Computed values

At the r²SCAN+rVV10 level, the (010) olivine-type Mg2SnSe4 surface (terminated by a half layer of MgSe2, with MgSnSe2 beneath) shows an E_surf of 0.69 J/m².
According to r²SCAN+rVV10, the (210) B1 PbTe surface (terminated by a half layer of PbTe, with PbTe beneath) has an E_surf of 0.46 J/m².
At the DFT-r2SCAN level, the (11-20) SrGeWO6 surface (space group P312) (terminated by a half layer of O, with a half layer of O and O beneath) shows an E_surf of 0.97 J/m².
At the DFT-r2SCAN level, the (011) ordered TiGe0.25Si1.75 surface (space group I2_12_12_1) (terminated by a half layer of TiGeSi, with TiSi2 beneath) shows an E_surf of 1.98 J/m².
According to DFT-r2SCAN, the (001) NbVP surface (space group Pnma) (Nb-terminated, with P beneath) has an E_surf of 2.48 J/m².
According to DFT-r2SCAN, the (100) surface of CdSiAs2 (space group P-4m2) (ending in half a plane of SiAs over CdAs) has an E_surf of 0.60 J/m².
At the DFT-r2SCAN level, the (001) Ag2ZnP2O7 surface (space group P4_2/mnm) (terminated by a half layer of Ag, with 7 O beneath) shows an E_surf of 0.43 J/m².
At the DFT-r2SCAN level, the (131) ScNiSi3 surface (space group Cmmm) (NiSi3-terminated, with 2 Sc beneath) shows an E_surf of 1.43 J/m².
At the DFT-r2SCAN level, the (001) MnCo4Ga5 surface (space group P4/mmm) (terminated by a half layer of Mn, with Ga beneath) shows an E_surf of 1.48 J/m².
At the DFT-r2SCAN level, the (001) surface of Sc2BC2 (space group I4/mmm) (ending in Sc over C) shows an E_surf of 1.97 J/m².
At the DFT-r2SCAN level, the (102) SrZn4Ge3 surface (space group P4/mmm) (Zn-terminated, with Ge beneath) shows an E_surf of 0.56 J/m².
According to DFT-r2SCAN, the (100) Hf2Ga3 surface (space group Fdd2) (HfGa-terminated, with Ga beneath) has an E_surf of 1.66 J/m².
According to DFT-r2SCAN, the (001) surface of CaNb2O6 (space group C2/m) (ending in O over Nb, O and O) has an E_surf of 1.17 J/m².
At the DFT-r2SCAN level, the (101) CaGe(PO4)2 surface (space group C2/m) (terminated by 2 O, with 2 O and P beneath) shows an E_surf of 0.75 J/m².
According to r²SCAN+rVV10, the (110) sulvanite-type Cu3VTe4 surface (terminated by a half layer of Cu2Te2, with CuVTe2 beneath) has an E_surf of 0.74 J/m².
According to DFT-r2SCAN, the (0001) NiAs-type VP surface (terminated by a half layer of P, with V beneath) has an E_surf of 2.55 J/m².